{"compound": "MgMnMo2N4", "space_group": "P-3m1", "system": "(11-20) surface, 7.1 Å film", "method": "DFT (r2SCAN)", "remark": "doubtful: it includes the strain energy of another functional's geometry", "specific surface energy [J/m^2]": 2.77}